Relaxed structures from a DFT study of these cases:
- (1-ethyl-1,4-cyclohexadiene)(ethylbenzene)ruthenium adsorbed on amorphous Si2N2O with 1.7 NH2, 3.4 OH and 3.4 NH per nm²
- the reaction O-H* + Ru(PhEt)(Et-chd) → O-Ru(Et-chd)(PhEt·H)* (Ru(PhEt)(Et-chd) = (1-ethyl-1,4-cyclohexadiene)(ethylbenzene)ruthenium) on amorphous Si2N2O with 1.7 NH2, 3.4 OH and 3.4 NH per nm²
- the reaction O-H* + Ru(PhEt)(Et-chd) → O-Ru(PhEt)(Et-chd·H)* (Ru(PhEt)(Et-chd) = (1-ethyl-1,4-cyclohexadiene)(ethylbenzene)ruthenium) on amorphous Si2N2O with 1.7 NH2, 3.4 OH and 3.4 NH per nm²
- the reaction N-H* + Ru(PhEt)(Et-chd) → N-Ru(PhEt)(Et-chd·H)* (Ru(PhEt)(Et-chd) = (1-ethyl-1,4-cyclohexadiene)(ethylbenzene)ruthenium) on amorphous Si2N2O with 1.7 NH2, 3.4 OH and 3.4 NH per nm²
- the reaction N-H* + Ru(PhEt)(Et-chd) → N-Ru(Et-chd)(PhEt·H)* (Ru(PhEt)(Et-chd) = (1-ethyl-1,4-cyclohexadiene)(ethylbenzene)ruthenium) on amorphous Si2N2O with 1.7 NH2, 3.4 OH and 3.4 NH per nm²
- the reaction Ru(PhEt)(Et-chd) → Ru(PhEt)* + Et-chd (Ru(PhEt)(Et-chd) = (1-ethyl-1,4-cyclohexadiene)(ethylbenzene)ruthenium) on amorphous Si2N2O with 1.7 NH2, 3.4 OH and 3.4 NH per nm²

They can include metastable forms and reference structures, such as a clean host or a free molecule. Learned potentials proposed many of the starting structures, and made any amorphous part.

A slab (H24N38O18Si35), relaxed in r2SCAN+rVV10 with the first 43 atoms held:
115
Lattice="10.922 0 0 0.0679 10.7905 0 0 0 35" pbc="T T F"
H 0.708 9.594 6
H 10.115 7.177 6.79
N 0.896 10.101 6.853
H 7.608 5.787 6.981
H 4.85 7.588 7.139
H 3.106 3.447 7.18
H 0.412 4.178 7.15
H 6.426 8.573 7.28
H 3.903 5.499 7.486
H 7.761 3.693 7.649
O 9.733 1.228 7.785
H 4.053 0.94 7.923
N 7.094 8.241 7.956
Si 10.594 10.637 7.956
N 2.712 3.195 8.079
Si 4.576 6.609 8.206
Si 7.427 6.565 8.23
Si 10.137 7.73 8.165
N 9.49 9.339 8.226
N 7.232 0.273 8.261
Si 1.631 9.395 8.302
H 3.095 9.39 8.338
N 7.762 3.068 8.436
Si 1.142 3.917 8.402
H 6.286 0.528 8.525
Si 8.35 1.5 8.583
N 0.922 7.84 8.628
Si 3.59 1.934 8.909
Si 7.85 9.495 8.861
N 6.018 6.035 9.082
N 8.939 6.819 9.06
N 0.775 10.541 9.269
N 3.588 7.161 9.469
O 0.424 2.97 9.571
N 1.164 5.246 9.554
Si 1.85 6.815 9.665
O 4.874 2.335 9.835
O 2.588 1.441 10.069
Si 8.107 3.356 10.133
N 8.503 1.684 10.304
N 9.365 4.446 10.44
Si 9.002 6.091 10.548
Si 0.161 4.258 10.594
Si 1.458 0.439 10.609
N 7.654 9.66 10.61
Si 6.164 5.467 10.73
N 6.687 3.829 10.953
Si 3.831 7.171 11.188
Si 7.768 0.538 11.257
Si 5.567 2.568 11.288
O 10.336 6.609 11.291
N 2.101 7.253 11.347
O 2.45 10.032 11.268
N 7.524 6.309 11.393
O 4.795 5.887 11.497
N 0.434 1.039 11.889
N 6.268 1.112 11.972
O 4.387 8.365 12.143
Si 1.806 8.778 12.068
N 0.135 9.108 12.077
O 4.592 3.362 12.291
N 0.418 4.021 12.322
Si 7.959 9.207 12.314
N 8.797 10.726 12.537
Si 10.425 7.638 12.555
Si 10.466 10.612 12.684
Si 0.831 2.421 12.867
Si 8.009 6.412 13.037
N 8.825 7.916 12.973
N 2.449 2.234 13.331
Si 5.914 0.172 13.44
N 6.624 9.33 13.399
Si 3.685 3.372 13.601
Si 10.742 5.072 13.719
N 0.363 6.741 13.707
N 2.308 8.674 13.719
Si 3.982 8.971 13.658
N 4.302 10.68 13.742
N 8.981 5.154 13.765
O 3.197 4.821 14.108
O 10.898 2.147 14.26
N 6.873 6.457 14.297
O 10.712 10.471 14.316
Si 3.243 1.125 14.407
O 6.592 0.964 14.719
Si 6.445 8.1 14.694
O 6.798 3.69 14.801
Si 1.376 7.667 14.781
N 4.38 2.41 14.871
Si 7.684 5.05 14.984
N 4.777 8.216 14.955
N 0.627 4.562 15.144
Si 0.333 0.881 15.227
Si 6.034 2.362 15.357
H 4.252 7.47 15.408
N 2.017 0.663 15.51
Si 2.259 5.008 15.465
H 10.787 9.085 15.528
H 0.332 3.7 15.573
N 2.359 6.677 15.783
O 0.519 8.483 15.908
O 7.397 8.491 15.971
H 7.466 9.435 16.14
H 2.276 10.701 16.162
H 3.369 3.382 16.447
N 8.06 5.202 16.623
O 10.514 0.998 16.663
H 9.555 1.065 16.653
O 2.829 4.143 16.715
H 2.208 6.91 16.759
H 8.553 6.026 16.937
N 6.369 2.286 17.031
H 8.317 4.385 17.155
H 6.065 1.475 17.55
H 6.206 3.12 17.578

A slab (H24N38O18Si35), relaxed in r2SCAN+rVV10 with the first 43 atoms held:
115
Lattice="10.922 0 0 0.0679 10.7905 0 0 0 35" pbc="T T F"
H 0.708 9.594 6
H 10.115 7.177 6.79
N 0.896 10.101 6.853
H 7.608 5.787 6.981
H 4.85 7.588 7.139
H 3.106 3.447 7.18
H 0.412 4.178 7.15
H 6.426 8.573 7.28
H 3.903 5.499 7.486
H 7.761 3.693 7.649
O 9.733 1.228 7.785
H 4.053 0.94 7.923
N 7.094 8.241 7.956
Si 10.594 10.637 7.956
N 2.712 3.195 8.079
Si 4.576 6.609 8.206
Si 7.427 6.565 8.23
Si 10.137 7.73 8.165
N 9.49 9.339 8.226
N 7.232 0.273 8.261
Si 1.631 9.395 8.302
H 3.095 9.39 8.338
N 7.762 3.068 8.436
Si 1.142 3.917 8.402
H 6.286 0.528 8.525
Si 8.35 1.5 8.583
N 0.922 7.84 8.628
Si 3.59 1.934 8.909
Si 7.85 9.495 8.861
N 6.018 6.035 9.082
N 8.939 6.819 9.06
N 0.775 10.541 9.269
N 3.588 7.161 9.469
O 0.424 2.97 9.571
N 1.164 5.246 9.554
Si 1.85 6.815 9.665
O 4.874 2.335 9.835
O 2.588 1.441 10.069
Si 8.107 3.356 10.133
N 8.503 1.684 10.304
N 9.365 4.446 10.44
Si 9.002 6.091 10.548
Si 0.161 4.258 10.594
Si 1.457 0.44 10.609
N 7.652 9.652 10.611
Si 6.16 5.463 10.727
N 6.686 3.826 10.953
Si 7.763 0.532 11.247
Si 3.833 7.173 11.187
Si 5.569 2.561 11.291
O 10.335 6.606 11.295
N 2.102 7.255 11.348
O 2.449 10.034 11.27
N 7.521 6.308 11.381
O 4.791 5.883 11.494
N 0.434 1.04 11.893
N 6.262 1.097 11.95
O 4.394 8.37 12.136
Si 1.805 8.78 12.068
N 0.134 9.11 12.079
O 4.616 3.353 12.325
N 0.422 4.019 12.326
Si 7.954 9.211 12.327
N 8.795 10.728 12.529
Si 10.418 7.644 12.554
Si 10.459 10.615 12.684
Si 0.839 2.417 12.872
Si 7.991 6.413 13.023
N 8.818 7.912 12.973
N 2.458 2.234 13.332
Si 5.932 0.186 13.449
N 6.634 9.336 13.431
Si 3.686 3.373 13.619
Si 10.745 5.081 13.705
N 0.361 6.75 13.707
N 2.315 8.681 13.717
Si 3.994 8.978 13.652
N 4.317 10.687 13.745
N 8.986 5.163 13.752
O 3.18 4.819 14.124
O 10.925 2.146 14.28
N 6.846 6.433 14.265
O 10.701 10.471 14.315
Si 3.252 1.123 14.408
O 6.607 1.052 14.658
Si 6.444 8.087 14.714
Si 1.377 7.679 14.775
N 4.353 2.422 14.913
O 6.799 3.722 14.903
N 4.772 8.214 14.949
Si 7.717 5.061 14.973
Si 0.339 0.861 15.229
N 0.589 4.582 15.159
Si 6.004 2.379 15.391
H 4.242 7.471 15.4
N 2.028 0.621 15.496
H 0.334 3.668 15.5
Si 2.232 5.011 15.472
H 10.764 9.082 15.54
N 2.343 6.679 15.786
O 0.518 8.495 15.907
O 7.339 8.458 16.026
H 2.278 10.57 16.034
H 7.806 7.705 16.411
H 3.413 3.448 16.476
N 8.305 5.342 16.545
O 10.463 0.966 16.637
O 2.761 4.124 16.725
H 9.302 5.458 16.663
H 2.201 6.919 16.76
N 6.145 2.329 17.093
H 7.885 4.879 17.337
H 0.076 1.072 17.426
H 7.084 2.203 17.45
H 5.538 1.682 17.578

A slab (C16H46N38O18RuSi35), relaxed in r2SCAN+rVV10 with the first 43 atoms held:
154
Lattice="10.922 0 0 0.0679 10.7905 0 0 0 35" pbc="T T F"
H 0.708 9.594 6
H 10.115 7.177 6.79
N 0.896 10.101 6.853
H 7.608 5.787 6.981
H 4.85 7.588 7.139
H 3.106 3.447 7.18
H 0.412 4.178 7.15
H 6.426 8.573 7.28
H 3.903 5.499 7.486
H 7.761 3.693 7.649
O 9.733 1.228 7.785
H 4.053 0.94 7.923
N 7.094 8.241 7.956
Si 10.594 10.637 7.956
N 2.712 3.195 8.079
Si 4.576 6.609 8.206
Si 7.427 6.565 8.23
Si 10.137 7.73 8.165
N 9.49 9.339 8.226
N 7.232 0.273 8.261
Si 1.631 9.395 8.302
H 3.095 9.39 8.338
N 7.762 3.068 8.436
Si 1.142 3.917 8.402
H 6.286 0.528 8.525
Si 8.35 1.5 8.583
N 0.922 7.84 8.628
Si 3.59 1.934 8.909
Si 7.85 9.495 8.861
N 6.018 6.035 9.082
N 8.939 6.819 9.06
N 0.775 10.541 9.269
N 3.588 7.161 9.469
O 0.424 2.97 9.571
N 1.164 5.246 9.554
Si 1.85 6.815 9.665
O 4.874 2.335 9.835
O 2.588 1.441 10.069
Si 8.107 3.356 10.133
N 8.503 1.684 10.304
N 9.365 4.446 10.44
Si 9.002 6.091 10.548
Si 0.161 4.258 10.594
Si 1.46 0.435 10.611
N 7.648 9.655 10.605
Si 6.164 5.471 10.732
N 6.686 3.831 10.953
Si 7.757 0.537 11.25
Si 3.827 7.176 11.18
Si 5.56 2.577 11.294
O 10.323 6.611 11.319
N 2.095 7.25 11.348
O 2.43 10.026 11.291
N 7.528 6.308 11.393
O 4.798 5.9 11.501
N 0.437 1.044 11.89
N 6.262 1.114 11.972
O 4.382 8.402 12.088
Si 1.794 8.763 12.094
N 0.127 9.105 12.113
O 4.599 3.381 12.305
N 0.424 4.029 12.311
Si 7.961 9.198 12.306
N 8.788 10.724 12.525
Si 10.426 7.632 12.599
Si 10.454 10.623 12.673
Si 0.842 2.436 12.851
Si 8.023 6.397 13.034
N 8.819 7.913 12.996
N 2.458 2.275 13.326
Si 5.909 0.157 13.43
N 6.621 9.317 13.383
Si 3.694 3.415 13.623
Si 3.972 8.969 13.612
Si 10.772 5.074 13.723
N 0.368 6.739 13.75
N 2.317 8.637 13.738
N 4.295 10.676 13.726
N 8.996 5.15 13.789
O 10.902 2.173 14.245
O 3.259 4.863 14.181
N 6.851 6.418 14.26
O 10.654 10.528 14.316
Si 3.246 1.136 14.373
Si 6.428 8.061 14.645
O 6.583 0.921 14.728
O 6.839 3.623 14.731
N 4.764 8.144 14.849
N 4.389 2.401 14.863
Si 1.411 7.637 14.879
Si 7.651 5.02 14.953
N 0.676 4.54 15.119
Si 0.332 0.912 15.215
H 10.859 9.215 15.245
Si 6.043 2.337 15.337
H 4.207 7.41 15.282
H 0.497 3.587 15.386
N 2.011 0.656 15.46
Si 2.281 5.074 15.54
O 0.454 8.599 15.795
N 2.268 6.691 16.007
O 7.342 8.443 15.962
H 7.459 9.389 16.086
H 2.263 10.642 16.05
H 3.391 3.325 16.308
H 10.341 6.384 16.48
H 9.567 1.134 16.639
N 7.843 5.219 16.627
O 10.527 1.062 16.662
O 2.832 4.03 16.68
H 3.731 8.766 16.771
H 4.898 6.736 16.874
N 6.385 2.31 17.015
H 8.064 6.148 16.957
H 8.305 4.514 17.181
H 0.115 4.192 17.422
H 6.294 3.196 17.495
C 10.581 6.317 17.531
H 5.971 1.577 17.573
H 1.468 9.872 17.691
C 4.024 8.536 17.792
C 4.7 7.151 17.859
H 10.232 8.419 17.877
H 3.493 0.463 18.019
C 0.085 5.066 18.052
H 4.744 9.311 18.097
Ru 1.715 6.725 18.346
H 5.682 7.226 18.347
C 10.54 7.481 18.314
H 3.987 5.136 18.484
C 3.85 6.199 18.645
C 2.011 9.84 18.64
C 2.822 8.56 18.706
C 2.762 0.332 18.82
H 2.109 1.207 18.798
C 0.576 5.017 19.354
H 1.237 9.825 19.414
H 0.985 4.093 19.748
C 0.072 7.398 19.655
H 3.305 0.327 19.77
C 3.305 6.639 19.853
C 3.291 8.125 20.098
C 0.527 6.174 20.192
H 0.06 8.274 20.292
H 4.267 8.541 20.404
H 3.099 5.93 20.645
H 2.563 8.392 20.87
C 0.83 6.059 21.657
H 1.508 5.222 21.835
H 1.326 6.963 22.017
H 9.948 4.928 22.099
H 9.768 6.67 22.306
C 10.455 5.833 22.44
H 10.661 5.727 23.506

A slab (C16H46N38O18RuSi35), relaxed in r2SCAN+rVV10 with the first 43 atoms held:
154
Lattice="10.922 0 0 0.0679 10.7905 0 0 0 35" pbc="T T F"
H 0.708 9.594 6
H 10.115 7.177 6.79
N 0.896 10.101 6.853
H 7.608 5.787 6.981
H 4.85 7.588 7.139
H 3.106 3.447 7.18
H 0.412 4.178 7.15
H 6.426 8.573 7.28
H 3.903 5.499 7.486
H 7.761 3.693 7.649
O 9.733 1.228 7.785
H 4.053 0.94 7.923
N 7.094 8.241 7.956
Si 10.594 10.637 7.956
N 2.712 3.195 8.079
Si 4.576 6.609 8.206
Si 7.427 6.565 8.23
Si 10.137 7.73 8.165
N 9.49 9.339 8.226
N 7.232 0.273 8.261
Si 1.631 9.395 8.302
H 3.095 9.39 8.338
N 7.762 3.068 8.437
Si 1.142 3.917 8.402
H 6.286 0.528 8.525
Si 8.35 1.5 8.583
N 0.922 7.84 8.628
Si 3.59 1.934 8.909
Si 7.85 9.495 8.861
N 6.018 6.035 9.082
N 8.939 6.819 9.06
N 0.775 10.541 9.269
N 3.588 7.161 9.469
O 0.424 2.97 9.571
N 1.164 5.246 9.554
Si 1.85 6.815 9.665
O 4.874 2.335 9.835
O 2.588 1.441 10.069
Si 8.107 3.356 10.133
N 8.503 1.684 10.305
N 9.365 4.446 10.44
Si 9.002 6.091 10.548
Si 0.161 4.258 10.594
Si 1.463 0.436 10.609
N 7.653 9.659 10.605
Si 6.162 5.464 10.728
N 6.683 3.827 10.955
Si 3.829 7.165 11.185
Si 7.763 0.538 11.254
Si 5.551 2.575 11.304
O 10.34 6.612 11.28
N 2.099 7.251 11.346
O 2.458 10.026 11.258
N 7.521 6.312 11.387
O 4.793 5.882 11.496
N 0.461 1.041 11.906
N 6.258 1.105 11.963
O 4.383 8.359 12.139
Si 1.809 8.78 12.063
N 0.139 9.115 12.072
O 4.605 3.372 12.343
N 0.444 4.012 12.316
Si 7.965 9.201 12.302
Si 10.428 7.643 12.541
N 8.801 10.723 12.529
Si 10.47 10.619 12.684
Si 0.88 2.421 12.884
Si 8.017 6.407 13.025
N 8.83 7.913 12.967
Si 5.918 0.148 13.424
N 2.488 2.238 13.392
N 6.624 9.302 13.379
Si 3.738 3.361 13.698
N 9 5.146 13.723
Si 10.767 5.076 13.694
N 0.362 6.746 13.689
N 2.305 8.675 13.716
Si 3.98 8.953 13.658
N 4.316 10.651 13.757
O 0.013 2.138 14.276
O 3.256 4.773 14.3
N 6.89 6.436 14.299
O 10.707 10.471 14.32
Si 3.284 1.108 14.446
O 6.665 0.906 14.681
Si 6.446 8.08 14.676
O 6.862 3.661 14.823
Si 1.368 7.662 14.765
N 4.471 2.34 14.889
N 4.774 8.168 14.941
Si 7.732 5.033 14.958
N 0.611 4.568 15.13
Si 0.362 0.862 15.233
Si 6.124 2.298 15.347
H 4.249 7.392 15.343
H 0.373 3.633 15.418
N 2.038 0.611 15.521
H 10.77 9.087 15.492
Si 2.229 4.986 15.61
N 2.325 6.694 15.791
O 0.485 8.477 15.889
O 7.381 8.514 15.959
H 7.549 9.461 15.995
H 2.28 10.595 16.112
H 9.565 1.1 16.621
N 8.171 5.238 16.585
O 10.522 0.99 16.666
H 8.628 6.113 16.81
H 2.126 6.953 16.751
O 2.6 4.187 16.924
H 4.963 4.85 16.888
N 6.62 2.152 16.984
H 8.638 4.469 17.045
H 10.847 3.683 17.354
H 6.306 1.349 17.509
H 6.572 2.977 17.564
H 0.155 6.121 17.66
H 3.924 6.966 17.696
C 5.061 5.04 17.956
H 6.12 5.25 18.161
H 4.367 2.915 18.279
C 10.809 4.013 18.387
C 4.148 6.162 18.387
C 0.353 5.438 18.481
C 4.504 3.88 18.747
H 9.771 3.876 18.742
H 1.046 2.187 18.943
Ru 2.492 4.789 18.976
C 0.879 3.229 19.199
H 2.831 8.156 19.541
C 0.779 5.958 19.698
C 3.931 6.341 19.755
H 0.884 7.027 19.837
H 5.259 8.737 19.782
C 4.303 4.065 20.103
C 3.448 7.656 20.293
C 1.233 3.665 20.484
H 4.081 3.226 20.749
C 1.219 5.07 20.734
C 4.676 5.404 20.687
H 5.763 5.584 20.698
C 4.633 8.556 20.658
H 2.38 1.968 21.049
H 4.288 9.518 21.041
H 2.823 7.506 21.181
H 5.258 8.095 21.426
C 1.679 2.665 21.519
H 1.538 5.465 21.689
H 4.312 5.512 21.711
H 0.796 2.059 21.753
H 3.123 3.851 22.644
C 2.25 3.22 22.815
H 1.508 3.816 23.35
H 2.552 2.405 23.474

A slab (H24N38O18Si35), relaxed in r2SCAN+rVV10 with the first 43 atoms held:
115
Lattice="10.922 0 0 0.0679 10.7905 0 0 0 35" pbc="T T F"
H 0.708 9.594 6
H 10.115 7.177 6.79
N 0.896 10.101 6.853
H 7.609 5.787 6.981
H 4.85 7.588 7.139
H 3.106 3.447 7.18
H 0.412 4.178 7.151
H 6.426 8.573 7.28
H 3.903 5.499 7.486
H 7.761 3.693 7.649
O 9.733 1.228 7.785
H 4.053 0.94 7.923
N 7.094 8.241 7.956
Si 10.594 10.637 7.956
N 2.712 3.195 8.079
Si 4.576 6.609 8.206
Si 7.427 6.565 8.23
Si 10.137 7.73 8.165
N 9.49 9.339 8.226
N 7.232 0.273 8.261
Si 1.631 9.395 8.302
H 3.095 9.39 8.338
N 7.762 3.069 8.436
Si 1.142 3.917 8.402
H 6.286 0.528 8.525
Si 8.35 1.501 8.583
N 0.922 7.84 8.628
Si 3.59 1.934 8.909
Si 7.85 9.495 8.861
N 6.018 6.035 9.082
N 8.939 6.819 9.06
N 0.775 10.541 9.269
N 3.588 7.161 9.469
O 0.424 2.97 9.571
N 1.164 5.246 9.554
Si 1.85 6.815 9.665
O 4.874 2.335 9.835
O 2.588 1.441 10.069
Si 8.107 3.356 10.133
N 8.503 1.684 10.305
N 9.365 4.446 10.44
Si 9.002 6.091 10.548
Si 0.161 4.258 10.594
Si 1.459 0.438 10.608
N 7.656 9.655 10.61
Si 6.165 5.468 10.731
N 6.687 3.829 10.954
Si 3.832 7.173 11.189
Si 7.765 0.535 11.254
Si 5.567 2.565 11.289
O 10.335 6.615 11.286
N 2.102 7.256 11.347
O 2.452 10.034 11.272
N 7.525 6.313 11.396
O 4.796 5.888 11.498
N 0.432 1.038 11.886
N 6.263 1.103 11.961
O 4.386 8.365 12.149
Si 1.812 8.78 12.072
N 0.141 9.108 12.09
O 4.594 3.358 12.297
N 0.422 4.019 12.318
Si 7.958 9.205 12.317
N 8.797 10.724 12.534
Si 10.431 7.635 12.555
Si 10.464 10.615 12.683
Si 0.832 2.42 12.861
Si 8.01 6.416 13.04
N 8.833 7.919 12.987
N 2.449 2.227 13.326
Si 5.92 0.173 13.444
N 6.627 9.326 13.404
Si 3.68 3.369 13.602
Si 10.743 5.064 13.714
N 0.371 6.727 13.696
N 2.312 8.671 13.724
Si 3.987 8.969 13.668
N 8.983 5.152 13.759
N 4.306 10.678 13.754
O 3.183 4.817 14.11
O 10.891 2.157 14.25
N 6.894 6.47 14.313
O 10.709 10.487 14.321
Si 3.242 1.124 14.412
O 6.604 1.002 14.684
Si 6.443 8.112 14.72
O 6.742 3.724 14.791
Si 1.376 7.657 14.774
N 4.365 2.413 14.881
Si 7.69 5.038 14.98
N 4.776 8.211 14.968
N 0.617 4.56 15.147
Si 0.326 0.905 15.23
Si 6.024 2.37 15.349
H 4.254 7.458 15.41
H 10.891 9.185 15.415
N 2.007 0.68 15.516
Si 2.249 5.002 15.47
H 0.301 3.717 15.598
N 2.344 6.671 15.789
O 0.473 8.484 15.86
H 8.226 8.567 15.988
O 7.267 8.582 16.054
H 2.271 10.755 16.207
H 3.346 3.37 16.45
N 8.133 5.089 16.605
H 9.541 1.015 16.656
O 10.502 1.014 16.662
O 2.822 4.14 16.721
H 2.218 6.915 16.765
N 6.375 2.265 17.018
H 8.805 5.752 16.955
H 8.129 4.231 17.137
H 6.244 1.369 17.466
H 6.054 3.004 17.629

A slab (C8H34N38O18RuSi35), relaxed in r2SCAN+rVV10 with the first 43 atoms held:
134
Lattice="10.922 0 0 0.0679 10.7905 0 0 0 35" pbc="T T F"
H 0.708 9.594 6
H 10.115 7.177 6.79
N 0.896 10.101 6.853
H 7.609 5.787 6.981
H 4.85 7.588 7.139
H 3.106 3.447 7.18
H 0.412 4.178 7.151
H 6.426 8.573 7.28
H 3.903 5.499 7.486
H 7.761 3.693 7.649
O 9.733 1.228 7.785
H 4.053 0.94 7.923
N 7.094 8.241 7.956
Si 10.594 10.637 7.956
N 2.712 3.195 8.079
Si 4.576 6.609 8.206
Si 7.427 6.565 8.23
Si 10.137 7.73 8.165
N 9.49 9.339 8.226
N 7.232 0.273 8.261
Si 1.631 9.395 8.302
H 3.095 9.39 8.338
N 7.762 3.069 8.436
Si 1.142 3.917 8.402
H 6.286 0.528 8.525
Si 8.35 1.501 8.583
N 0.922 7.84 8.628
Si 3.59 1.934 8.909
Si 7.85 9.495 8.861
N 6.018 6.035 9.082
N 8.939 6.819 9.06
N 0.775 10.541 9.269
N 3.588 7.161 9.469
O 0.424 2.97 9.571
N 1.164 5.246 9.554
Si 1.85 6.815 9.665
O 4.874 2.335 9.835
O 2.588 1.441 10.069
Si 8.107 3.356 10.133
N 8.503 1.684 10.305
N 9.365 4.446 10.44
Si 9.002 6.091 10.548
Si 0.161 4.258 10.594
Si 1.459 0.44 10.609
N 7.649 9.66 10.603
Si 6.164 5.469 10.731
N 6.684 3.829 10.953
Si 3.826 7.181 11.191
Si 7.758 0.54 11.253
Si 5.56 2.572 11.295
O 10.337 6.606 11.286
N 2.095 7.251 11.342
O 2.452 10.032 11.266
N 7.526 6.307 11.395
O 4.8 5.903 11.505
N 0.45 1.045 11.897
N 6.252 1.107 11.971
Si 1.794 8.777 12.054
N 0.125 9.112 12.052
O 4.348 8.368 12.174
O 4.607 3.372 12.322
N 0.436 4.019 12.322
Si 7.969 9.206 12.297
Si 10.43 7.64 12.546
N 8.796 10.729 12.525
Si 10.466 10.618 12.675
Si 0.854 2.421 12.885
Si 8.03 6.402 13.034
N 8.829 7.916 12.968
Si 5.913 0.159 13.443
N 2.473 2.247 13.37
N 6.627 9.324 13.37
Si 3.715 3.374 13.647
Si 10.766 5.082 13.709
N 0.368 6.749 13.697
N 2.262 8.676 13.716
Si 3.926 8.965 13.703
N 9.001 5.145 13.757
N 4.318 10.645 13.823
O 3.266 4.844 14.183
O 10.925 2.139 14.277
N 6.905 6.45 14.305
O 10.694 10.466 14.302
Si 3.244 1.115 14.458
O 6.617 0.955 14.708
H 4.538 7.008 14.687
Si 6.479 8.098 14.654
O 6.806 3.69 14.817
Si 1.325 7.723 14.811
N 4.401 2.396 14.909
N 4.757 7.991 14.869
Si 7.72 5.033 14.987
N 0.646 4.57 15.139
Si 0.341 0.849 15.235
Si 6.062 2.345 15.375
N 2.013 0.586 15.506
H 0.355 3.694 15.545
Si 2.265 5.016 15.498
H 10.587 9.023 15.475
N 2.24 6.702 15.877
O 0.32 8.441 15.879
O 7.383 8.622 15.906
H 7.578 9.564 15.87
H 2.317 10.505 16.022
H 3.369 3.403 16.531
O 10.481 0.984 16.648
H 9.529 1.11 16.613
N 8.142 5.176 16.613
O 2.792 4.147 16.761
H 1.721 6.772 16.756
H 8.722 5.947 16.913
Ru 3.791 8.054 16.85
N 6.436 2.262 17.039
H 8.304 4.349 17.166
H 3.826 0.81 17.569
H 6.128 1.452 17.56
H 6.269 3.092 17.592
H 5.916 9.881 17.72
H 6.589 7.517 17.983
C 5.173 9.166 18.062
H 1.392 0.269 18.201
C 5.57 7.797 18.221
C 3.873 9.635 18.406
C 3.543 0.327 18.512
C 4.658 6.841 18.674
C 2.918 8.64 18.746
H 1.99 1.796 18.832
H 4.942 5.806 18.825
C 3.307 7.265 18.799
C 2.119 0.713 18.879
H 2.541 6.524 19.013
H 1.891 8.908 18.956
H 4.225 0.731 19.274
H 1.878 0.386 19.892

A slab (C16H46N38O18RuSi35), relaxed in r2SCAN+rVV10 with the first 43 atoms held:
154
Lattice="10.922 0 0 0.0679 10.7905 0 0 0 35" pbc="T T F"
H 0.708 9.594 6
H 10.115 7.177 6.79
N 0.896 10.101 6.853
H 7.609 5.787 6.981
H 4.85 7.588 7.139
H 3.106 3.447 7.18
H 0.412 4.178 7.151
H 6.426 8.573 7.28
H 3.903 5.499 7.486
H 7.761 3.693 7.649
O 9.733 1.228 7.785
H 4.053 0.94 7.923
N 7.094 8.241 7.956
Si 10.594 10.637 7.956
N 2.712 3.195 8.079
Si 4.576 6.609 8.206
Si 7.427 6.565 8.23
Si 10.137 7.73 8.165
N 9.49 9.339 8.226
N 7.232 0.273 8.261
Si 1.631 9.395 8.302
H 3.095 9.39 8.338
N 7.762 3.069 8.436
Si 1.142 3.917 8.402
H 6.286 0.528 8.525
Si 8.35 1.501 8.583
N 0.922 7.84 8.628
Si 3.59 1.934 8.909
Si 7.85 9.495 8.861
N 6.018 6.035 9.082
N 8.939 6.819 9.06
N 0.775 10.541 9.269
N 3.588 7.161 9.469
O 0.424 2.97 9.571
N 1.164 5.246 9.554
Si 1.85 6.815 9.665
O 4.874 2.335 9.835
O 2.588 1.441 10.069
Si 8.107 3.356 10.133
N 8.503 1.684 10.305
N 9.365 4.446 10.44
Si 9.002 6.091 10.548
Si 0.161 4.258 10.594
Si 1.455 0.441 10.611
N 7.659 9.652 10.61
Si 6.163 5.467 10.73
N 6.687 3.828 10.951
Si 3.832 7.175 11.184
Si 7.771 0.531 11.252
Si 5.573 2.563 11.287
O 10.336 6.618 11.285
N 2.1 7.259 11.345
O 2.446 10.034 11.268
N 7.524 6.307 11.394
O 4.793 5.888 11.497
N 0.435 1.036 11.901
N 6.269 1.102 11.959
O 4.394 8.377 12.122
Si 1.803 8.782 12.069
N 0.134 9.114 12.113
O 4.622 3.364 12.315
N 0.425 4.022 12.319
Si 7.963 9.2 12.32
N 8.794 10.723 12.537
Si 10.426 7.634 12.56
Si 10.459 10.622 12.712
Si 0.84 2.424 12.866
Si 8.01 6.403 13.038
N 8.827 7.907 12.981
N 2.466 2.241 13.313
Si 5.935 0.167 13.437
N 6.63 9.321 13.409
Si 3.686 3.385 13.603
Si 3.99 8.974 13.639
Si 10.749 5.066 13.718
N 0.377 6.728 13.696
N 2.317 8.675 13.712
N 4.322 10.682 13.736
N 8.988 5.146 13.765
O 3.196 4.83 14.119
O 10.913 2.169 14.261
N 6.875 6.448 14.298
Si 3.255 1.122 14.386
O 10.67 10.513 14.356
O 6.62 0.999 14.682
Si 6.434 8.09 14.708
Si 1.379 7.668 14.768
N 4.373 2.423 14.889
O 6.864 3.669 14.873
N 4.762 8.191 14.926
Si 7.708 5.067 15.004
N 0.626 4.567 15.154
Si 0.34 0.916 15.251
Si 6.02 2.352 15.344
H 4.224 7.453 15.376
H 10.808 9.135 15.419
N 2.026 0.66 15.462
Si 2.254 5.02 15.476
H 0.344 3.694 15.571
N 2.349 6.688 15.795
O 0.479 8.495 15.847
O 7.316 8.444 16.03
H 2.274 10.737 16.159
H 3.341 3.367 16.396
H 7.088 9.261 16.51
N 8.096 5.333 16.632
O 10.679 1.107 16.732
O 2.842 4.139 16.712
H 3.961 9.844 16.685
H 2.205 6.942 16.767
H 8.361 6.286 16.854
H 8.217 0.455 16.956
H 9.785 0.867 17.023
N 6.19 2.248 17.092
H 8.688 4.685 17.131
H 7.097 2.626 17.364
H 5.523 2.873 17.541
H 9.594 9.368 17.45
C 4.243 10.103 17.697
H 3.182 1.24 17.759
H 5.443 8.326 17.906
C 8.077 0.095 17.985
H 1.098 9.222 18.071
C 3.789 0.532 18.313
H 8.261 8.733 18.337
C 8.922 9.607 18.284
Ru 6.027 0.432 18.396
C 5.121 9.241 18.387
H 8.079 2.14 18.735
C 7.913 1.096 19.027
H 7.006 7.158 18.972
C 1.19 8.946 19.123
H 10.401 7.631 19.19
H 1.917 8.131 19.197
C 4.175 0.855 19.633
C 9.723 9.623 19.555
C 10.755 8.536 19.7
C 5.568 9.543 19.707
H 1.594 9.803 19.664
H 5.539 6.715 19.84
C 6.523 7.177 19.951
H 3.836 1.771 20.099
C 5.154 10.782 20.286
C 8.472 0.862 20.421
C 6.413 8.587 20.517
C 9.527 10.534 20.508
H 7.116 6.549 20.619
H 7.414 9.007 20.66
H 8.951 1.783 20.774
H 10.875 8.279 20.757
H 7.667 0.682 21.147
H 5.452 0.245 21.276
H 10.108 10.467 21.426
H 5.969 8.528 21.517
